Zn3HgCd3Te7 (space group R3m, No. 160) was studied in Stillinger-Weber (force field), where its single-crystal elastic constant C44 equals 16.08 GPa, its Poisson's ratio from the Hill-averaged bulk and shear moduli equals 0.320, its polycrystalline longitudinal sound velocity equals 3.462 km s⁻¹, its transverse sound velocity vt of the polycrystalline aggregate equals 1.781 km s⁻¹ and its θD from elastic constants equals 188.3 K.
GaRhIrSc (space group F-43m, No. 216) was studied in BEEF-vdW, where its single-crystal elastic constant C44 equals 89.53 GPa, its Poisson's ratio from the Hill-averaged bulk and shear moduli equals 0.315, its polycrystalline longitudinal sound velocity equals 4.921 km s⁻¹, its transverse sound velocity vt of the polycrystalline aggregate equals 2.558 km s⁻¹ and its θD from elastic constants equals 342.6 K.
Within PBEsol, VWTiRu (space group F-43m) is found to have a single-crystal elastic constant C44 of 75.55 GPa, a Poisson's ratio from the Hill-averaged bulk and shear moduli of 0.339, a polycrystalline longitudinal sound velocity of 5.694 km s⁻¹, a transverse sound velocity vt of the polycrystalline aggregate of 2.813 km s⁻¹ and a θD from elastic constants of 388.2 K.
Within MACE-MPA-0 (machine-learned potential), YLaRu2Sn2 (space group P4mm) is found to have a single-crystal elastic constant C44 of 19.54 GPa, a Poisson's ratio from the Hill-averaged bulk and shear moduli of 0.290, a polycrystalline longitudinal sound velocity of 3.741 km s⁻¹, a transverse sound velocity vt of the polycrystalline aggregate of 2.034 km s⁻¹ and a θD from elastic constants of 232.5 K.